Relaxed structures from a DFT study of the step OH* → O* + H* (earlier: OH is adsorbed alone) on bare Ir(111)

They can include metastable forms, forms that only their symmetry keeps from distorting, and reference structures, such as a clean host or a free molecule. Many lattices were held, and may come from another functional. Learned potentials proposed many of the starting structures, and made any amorphous part.

A slab (1 H, 64 Ir and 1 O atoms), relaxed in r2SCAN+rVV10 with the first 32 atoms held:
66
Lattice="10.8437 0 0 -5.4218 9.3909 0 0 0 19" pbc="T T F"
Ir 0 1.565 4.75
Ir 2.711 1.565 4.75
Ir 5.422 1.565 4.75
Ir 8.133 1.565 4.75
Ir -1.356 3.913 4.75
Ir 1.356 3.913 4.75
Ir 4.066 3.913 4.75
Ir 6.777 3.913 4.75
Ir -2.711 6.261 4.75
Ir 0 6.261 4.75
Ir 2.711 6.261 4.75
Ir 5.422 6.261 4.75
Ir -4.066 8.608 4.75
Ir -1.356 8.608 4.75
Ir 1.356 8.608 4.75
Ir 4.066 8.608 4.75
Ir 1.356 0.783 6.964
Ir 4.066 0.783 6.964
Ir 6.777 0.783 6.964
Ir 9.488 0.783 6.964
Ir 0 3.13 6.964
Ir 2.711 3.13 6.964
Ir 5.422 3.13 6.964
Ir 8.133 3.13 6.964
Ir -1.356 5.478 6.964
Ir 1.356 5.478 6.964
Ir 4.066 5.478 6.964
Ir 6.777 5.478 6.964
Ir -2.711 7.826 6.964
Ir 0 7.826 6.964
Ir 2.711 7.826 6.964
Ir 5.422 7.826 6.964
Ir 0.014 0.003 9.15
Ir -1.348 2.342 9.15
Ir -2.709 4.693 9.149
Ir 4.071 7.04 9.148
Ir 2.721 0 9.163
Ir 4.072 2.347 9.159
Ir 6.781 2.344 9.155
Ir 1.363 2.373 9.194
Ir 0.003 4.692 9.155
Ir 2.711 4.691 9.161
Ir 5.426 4.693 9.156
Ir -4.051 7.044 9.152
Ir -1.327 7.027 9.196
Ir 1.357 7.038 9.163
Ir 0.007 9.388 9.157
Ir 2.717 9.388 9.153
Ir 0.001 1.552 11.338
Ir 2.719 1.566 11.345
Ir 5.427 1.562 11.346
Ir 8.133 1.552 11.342
Ir -1.41 3.882 11.317
Ir 4.084 3.908 11.343
Ir 6.768 3.911 11.34
Ir -2.721 6.258 11.341
Ir 2.773 6.289 11.31
Ir 5.437 6.265 11.338
Ir -4.064 8.608 11.342
Ir -1.344 8.609 11.344
Ir 1.364 8.618 11.34
Ir 4.079 8.614 11.339
Ir 1.339 3.907 11.409
Ir -0.004 6.244 11.409
O 0.797 5.147 13.067
H 0.058 4.722 13.532

A slab (1 H, 64 Ir and 1 O atoms), relaxed in rev-vdW-DF2 with the first 32 atoms held:
66
Lattice="10.8437 0 0 -5.4218 9.3909 0 0 0 19" pbc="T T F"
Ir 0 1.565 4.75
Ir 2.711 1.565 4.75
Ir 5.422 1.565 4.75
Ir 8.133 1.565 4.75
Ir -1.356 3.913 4.75
Ir 1.356 3.913 4.75
Ir 4.066 3.913 4.75
Ir 6.777 3.913 4.75
Ir -2.711 6.261 4.75
Ir 0 6.261 4.75
Ir 2.711 6.261 4.75
Ir 5.422 6.261 4.75
Ir -4.066 8.608 4.75
Ir -1.356 8.608 4.75
Ir 1.356 8.608 4.75
Ir 4.066 8.608 4.75
Ir 1.356 0.783 6.964
Ir 4.066 0.783 6.964
Ir 6.777 0.783 6.964
Ir 9.488 0.783 6.964
Ir 0 3.13 6.964
Ir 2.711 3.13 6.964
Ir 5.422 3.13 6.964
Ir 8.133 3.13 6.964
Ir -1.356 5.478 6.964
Ir 1.356 5.478 6.964
Ir 4.066 5.478 6.964
Ir 6.777 5.478 6.964
Ir -2.711 7.826 6.964
Ir 0 7.826 6.964
Ir 2.711 7.826 6.964
Ir 5.422 7.826 6.964
Ir 0.012 0.002 9.165
Ir 2.72 0 9.177
Ir -1.349 2.342 9.165
Ir 4.071 2.347 9.173
Ir 6.78 2.344 9.171
Ir 1.362 2.371 9.209
Ir -2.71 4.694 9.164
Ir 0.003 4.692 9.17
Ir 2.71 4.692 9.177
Ir 5.425 4.693 9.171
Ir -4.053 7.044 9.167
Ir -1.329 7.028 9.211
Ir 1.357 7.038 9.179
Ir 4.072 7.041 9.162
Ir 0.005 9.389 9.172
Ir 2.716 9.388 9.169
Ir -1.408 3.884 11.344
Ir 2.767 6.287 11.338
Ir 0 1.553 11.367
Ir 2.717 1.565 11.373
Ir 5.426 1.562 11.375
Ir 8.132 1.553 11.371
Ir 1.34 3.907 11.435
Ir 4.081 3.909 11.372
Ir 6.767 3.912 11.37
Ir -0.005 6.247 11.435
Ir -2.722 6.259 11.371
Ir 5.434 6.264 11.367
Ir -4.065 8.609 11.371
Ir -1.347 8.61 11.373
Ir 1.362 8.617 11.368
Ir 4.076 8.613 11.368
O 0.783 5.14 13.113
H 0.028 4.705 13.567

A slab (1 H, 64 Ir and 1 O atoms), relaxed in PBEsol with the first 32 atoms held:
66
Lattice="10.8437 0 0 -5.4218 9.3909 0 0 0 19" pbc="T T F"
Ir 0 1.565 4.75
Ir 2.711 1.565 4.75
Ir 5.422 1.565 4.75
Ir 8.133 1.565 4.75
Ir -1.356 3.913 4.75
Ir 1.356 3.913 4.75
Ir 4.066 3.913 4.75
Ir 6.777 3.913 4.75
Ir -2.711 6.261 4.75
Ir 0 6.261 4.75
Ir 2.711 6.261 4.75
Ir 5.422 6.261 4.75
Ir -4.066 8.608 4.75
Ir -1.356 8.608 4.75
Ir 1.356 8.608 4.75
Ir 4.066 8.608 4.75
Ir 1.356 0.783 6.964
Ir 4.066 0.783 6.964
Ir 6.777 0.783 6.964
Ir 9.488 0.783 6.964
Ir 0 3.13 6.964
Ir 2.711 3.13 6.964
Ir 5.422 3.13 6.964
Ir 8.133 3.13 6.964
Ir -1.356 5.478 6.964
Ir 1.356 5.478 6.964
Ir 4.066 5.478 6.964
Ir 6.777 5.478 6.964
Ir -2.711 7.826 6.964
Ir 0 7.826 6.964
Ir 2.711 7.826 6.964
Ir 5.422 7.826 6.964
Ir 0.013 0.003 9.137
Ir 2.72 0 9.149
Ir -1.349 2.341 9.136
Ir 4.071 2.347 9.145
Ir 6.78 2.344 9.142
Ir -2.711 4.694 9.135
Ir 0.002 4.692 9.142
Ir 2.709 4.691 9.15
Ir 5.425 4.693 9.142
Ir -4.052 7.044 9.139
Ir 4.072 7.041 9.134
Ir 0.006 9.388 9.144
Ir 2.716 9.388 9.14
Ir 1.361 2.372 9.177
Ir -1.329 7.027 9.179
Ir 1.356 7.037 9.151
Ir 0.001 1.552 11.313
Ir 2.717 1.566 11.318
Ir 5.427 1.561 11.319
Ir 8.133 1.553 11.315
Ir -1.411 3.883 11.291
Ir 4.083 3.908 11.317
Ir 6.768 3.911 11.314
Ir -2.722 6.259 11.315
Ir 2.772 6.288 11.287
Ir 5.435 6.265 11.311
Ir -4.065 8.609 11.316
Ir -1.346 8.609 11.317
Ir 1.362 8.619 11.314
Ir 4.077 8.613 11.312
Ir 1.34 3.91 11.378
Ir -0.002 6.245 11.378
O 0.769 5.133 13.027
H -0.003 4.688 13.447

A slab (1 H, 64 Ir and 1 O atoms), relaxed in r2SCAN+rVV10 with the first 32 atoms held:
66
Lattice="10.8437 0 0 -5.4218 9.3909 0 0 0 18" pbc="T T F"
Ir 0 1.565 4.75
Ir 2.711 1.565 4.75
Ir 5.422 1.565 4.75
Ir 8.133 1.565 4.75
Ir -1.356 3.913 4.75
Ir 1.356 3.913 4.75
Ir 4.066 3.913 4.75
Ir 6.777 3.913 4.75
Ir -2.711 6.261 4.75
Ir 0 6.261 4.75
Ir 2.711 6.261 4.75
Ir 5.422 6.261 4.75
Ir -4.066 8.608 4.75
Ir -1.356 8.608 4.75
Ir 1.356 8.608 4.75
Ir 4.066 8.608 4.75
Ir 1.356 0.783 6.964
Ir 4.066 0.783 6.964
Ir 6.777 0.783 6.964
Ir 9.488 0.783 6.964
Ir 0 3.13 6.964
Ir 2.711 3.13 6.964
Ir 5.422 3.13 6.964
Ir 8.133 3.13 6.964
Ir -1.356 5.478 6.964
Ir 1.356 5.478 6.964
Ir 4.066 5.478 6.964
Ir 6.777 5.478 6.964
Ir -2.711 7.826 6.964
Ir 0 7.826 6.964
Ir 2.711 7.826 6.964
Ir 5.422 7.826 6.964
Ir 0.006 0.006 9.164
Ir 2.711 0.017 9.171
Ir 8.142 0 9.152
Ir -1.344 2.342 9.163
Ir 1.355 2.343 9.165
Ir 4.067 2.344 9.153
Ir 6.788 2.343 9.162
Ir -2.7 4.69 9.16
Ir 0.02 4.68 9.169
Ir 2.714 4.687 9.152
Ir 5.412 4.685 9.17
Ir -4.061 7.047 9.157
Ir -1.353 7.039 9.154
Ir 1.363 7.04 9.153
Ir 4.072 7.045 9.16
Ir 0.004 9.389 9.155
Ir 5.469 1.537 11.341
Ir 8.129 1.565 11.339
Ir -1.351 3.923 11.337
Ir 6.777 3.915 11.338
Ir 5.422 6.25 11.336
Ir -2.709 6.26 11.338
Ir 0.006 6.259 11.335
Ir 2.713 6.306 11.34
Ir -4.05 8.603 11.335
Ir -1.353 8.609 11.337
Ir 1.355 8.602 11.34
Ir 4.073 8.596 11.339
Ir -0.033 1.542 11.424
Ir 2.728 1.533 11.409
Ir 1.328 3.939 11.414
Ir 4.104 3.924 11.412
O 2.718 3.135 12.68
H -0.021 1.569 13.014

A slab (1 H, 64 Ir and 1 O atoms), relaxed in rev-vdW-DF2 with the first 32 atoms held:
66
Lattice="10.8437 0 0 -5.4218 9.3909 0 0 0 18" pbc="T T F"
Ir 0 1.565 4.75
Ir 2.711 1.565 4.75
Ir 5.422 1.565 4.75
Ir 8.133 1.565 4.75
Ir -1.356 3.913 4.75
Ir 1.356 3.913 4.75
Ir 4.066 3.913 4.75
Ir 6.777 3.913 4.75
Ir -2.711 6.261 4.75
Ir 0 6.261 4.75
Ir 2.711 6.261 4.75
Ir 5.422 6.261 4.75
Ir -4.066 8.608 4.75
Ir -1.356 8.608 4.75
Ir 1.356 8.608 4.75
Ir 4.066 8.608 4.75
Ir 1.356 0.783 6.964
Ir 4.066 0.783 6.964
Ir 6.777 0.783 6.964
Ir 9.488 0.783 6.964
Ir 0 3.13 6.964
Ir 2.711 3.13 6.964
Ir 5.422 3.13 6.964
Ir 8.133 3.13 6.964
Ir -1.356 5.478 6.964
Ir 1.356 5.478 6.964
Ir 4.066 5.478 6.964
Ir 6.777 5.478 6.964
Ir -2.711 7.826 6.964
Ir 0 7.826 6.964
Ir 2.711 7.826 6.964
Ir 5.422 7.826 6.964
Ir 0.005 0.006 9.18
Ir 2.71 0.016 9.188
Ir 8.14 0 9.169
Ir -1.345 2.342 9.178
Ir 1.354 2.343 9.181
Ir 4.066 2.345 9.17
Ir 6.786 2.344 9.176
Ir -2.701 4.691 9.174
Ir 0.019 4.682 9.186
Ir 2.713 4.689 9.168
Ir 5.412 4.686 9.187
Ir -4.062 7.046 9.171
Ir -1.353 7.041 9.169
Ir 1.361 7.041 9.167
Ir 4.071 7.046 9.174
Ir 0.003 9.39 9.17
Ir -0.033 1.545 11.448
Ir 2.725 1.537 11.432
Ir 5.464 1.54 11.369
Ir 8.127 1.565 11.369
Ir -1.354 3.924 11.366
Ir 1.331 3.937 11.437
Ir 4.098 3.924 11.434
Ir 6.777 3.916 11.366
Ir -2.71 6.261 11.367
Ir 0.004 6.261 11.364
Ir 2.711 6.304 11.369
Ir 5.422 6.253 11.364
Ir -4.053 8.603 11.364
Ir -1.354 8.608 11.366
Ir 1.354 8.604 11.369
Ir 4.07 8.598 11.368
O 2.717 3.136 12.731
H -0.023 1.567 13.053

A slab (1 H, 64 Ir and 1 O atoms), relaxed in PBEsol with the first 32 atoms held:
66
Lattice="10.8437 0 0 -5.4218 9.3909 0 0 0 18" pbc="T T F"
Ir 0 1.565 4.75
Ir 2.711 1.565 4.75
Ir 5.422 1.565 4.75
Ir 8.133 1.565 4.75
Ir -1.356 3.913 4.75
Ir 1.356 3.913 4.75
Ir 4.066 3.913 4.75
Ir 6.777 3.913 4.75
Ir -2.711 6.261 4.75
Ir 0 6.261 4.75
Ir 2.711 6.261 4.75
Ir 5.422 6.261 4.75
Ir -4.066 8.608 4.75
Ir -1.356 8.608 4.75
Ir 1.356 8.608 4.75
Ir 4.066 8.608 4.75
Ir 1.356 0.783 6.964
Ir 4.066 0.783 6.964
Ir 6.777 0.783 6.964
Ir 9.488 0.783 6.964
Ir 0 3.13 6.964
Ir 2.711 3.13 6.964
Ir 5.422 3.13 6.964
Ir 8.133 3.13 6.964
Ir -1.356 5.478 6.964
Ir 1.356 5.478 6.964
Ir 4.066 5.478 6.964
Ir 6.777 5.478 6.964
Ir -2.711 7.826 6.964
Ir 0 7.826 6.964
Ir 2.711 7.826 6.964
Ir 5.422 7.826 6.964
Ir 8.141 0 9.141
Ir 4.066 2.345 9.142
Ir 6.787 2.344 9.148
Ir -2.701 4.69 9.146
Ir 2.712 4.689 9.14
Ir -4.062 7.047 9.144
Ir -1.353 7.04 9.141
Ir 1.361 7.041 9.139
Ir 4.071 7.046 9.145
Ir 0.003 9.389 9.142
Ir 0.005 0.005 9.152
Ir 2.711 0.017 9.158
Ir -1.346 2.343 9.15
Ir 1.354 2.343 9.152
Ir 0.019 4.681 9.156
Ir 5.411 4.686 9.156
Ir 5.466 1.539 11.315
Ir 8.126 1.566 11.315
Ir -1.353 3.924 11.313
Ir 6.776 3.916 11.312
Ir -2.709 6.26 11.312
Ir 0.005 6.26 11.31
Ir 2.711 6.305 11.314
Ir 5.422 6.251 11.31
Ir -4.051 8.602 11.311
Ir -1.354 8.608 11.311
Ir 1.354 8.603 11.314
Ir 4.07 8.597 11.314
Ir -0.033 1.544 11.382
Ir 2.726 1.539 11.377
Ir 1.334 3.936 11.382
Ir 4.097 3.922 11.379
O 2.719 3.135 12.654
H -0.033 1.563 12.98
